Simulation summary

HSE06 predicts that KTm2PS2 [P-3m1, No. 164] (remark: 4f levels left out) has a calculated bandgap of 1.46 eV.

HSE06 predicts that TaOI3 [C2/m, No. 12] has a calculated bandgap of 1.77 eV.

DD-r2SCANH with spin-orbit coupling predicts that RbZn2AsTe [I4mm, No. 107] has a calculated bandgap of 1.70 eV.

HSE06 predicts that Mg2Zn2TeSe3 [Amm2, No. 38] has a calculated bandgap of 2.17 eV.